Simulation summary

Task: estimate the r²SCAN+rVV10 result for the band of the antisymmetric C-H stretch of CH3 bonded to three Mo (one mode per cell) at the reacting site before the step Me* → CH2* + H* (earlier: Me is adsorbed alone) on bare Mo(110) surface (slab model with a cell area of 1.1 nm²).
Answer: mean length of the stretching bonds 1.121 Å and Cartesian force constant between the bond's two atoms (along the bond) 23.5 eV/Å²